Computed values

* GeS (Imm2): r2SCAN+rVV10 and r2SCAN electron Frohlich coupling 0.490, electron polaron binding 18 meV, electron polaron mass 0.32 m_e, mean longitudinal polar phonon 37 meV